Simulation summary

Ag (space group Fm-3m), hop of a single Fe impurity into an adjacent Ag vacancy, hop length 2.9 Å, hop vector (0, 0.5, 0.5) in units of the lattice vectors a, b, c / PBEsol + a wind-force scattering model (remark: the same calculation in r2SCAN missed its lab check; the functionals differ widely) / electron-wind parameter K = ρZ_wind for I ∥ jump vector, counted negative when the wind drives the atom along the electron flow: -402 μΩ-cm
HfAl3 (space group I4/mmm), jump of one matrix aluminum atom into an adjacent vacant aluminum site, initial site Al 2b, final site Al 4d, hop distance 2.96 Å, jump vector [0, -0.5, 0.25] in crystal coordinates, Strukturbericht D0_22 / RPBE + a wind-force scattering model (remark: the same calculation in r2SCAN missed its lab check; the scattering model may not suit this case; its sign is often wrong in transition metals) / electron-wind parameter K = ρZ_wind for I ∥ jump vector, counted negative when the wind drives the atom along the electron flow: -280 μΩ-cm
Ta (space group Im-3m), hop of a single Sn impurity into an adjacent Ta vacancy, hop length 2.86 Å, hop vector (0.5, 0.5, 0.5) in units of the lattice vectors a, b, c / RPBE + a wind-force scattering model (remark: the same calculation in r2SCAN missed its lab check; its sign is often wrong in transition metals) / electron-wind parameter K = ρZ_wind for I ∥ jump vector, counted negative when the wind drives the atom along the electron flow: 103 μΩ-cm
Cu (space group Fm-3m), jump of one solute Ru atom into a neighboring Cu vacancy, 2.53 Å jump with fractional vector 0, 0.5, 0.5 / PBEsol + a wind-force scattering model (remark: the same calculation in r2SCAN missed its lab check; not relaxed in its magnetic state) / electron-wind parameter K = ρZ_wind for I ∥ jump vector, counted negative when the wind drives the atom along the electron flow: -713 μΩ-cm